DFT results

Ca2O7Ta2 (P2_1/c) / r2SCAN meta-GGA / net moment 0.00 μB per atom